Simulation summary

Mn₅RuN₂ (Cmmm) | r²SCAN | atomic volume: 11.9 Å3/atom
Fe₂Pd₅Pt₂ (C2/m) | r²SCAN | magnetic moment: 1.01 μB per atom
U2Ta4Al7 (R-3m) | r²SCAN | E_f: -0.29 eV atom⁻¹
Tl₂HgCdInTa₃O₁₄ (C2/c) | G0W0 from r2SCAN | one-shot GW band gap: 2.31 eV
La₃Ni₁₃B₂ (P6/mmm) | r²SCAN (remark: the magnetic order is undecided) | magnetic moment: 0.00 μB per atom
HfZr₄N₆ (C2/m) | r²SCAN | magnetic moment: 0.00 μB per atom
Ba4Sb2O (Pcca) | SCAN | density ρ: 4.97 g cm⁻³
(11-20)-oriented Na₃IrHg₂Sn₃ surface (P-62m) | r²SCAN | surface energy σ: 0.54 J/m^2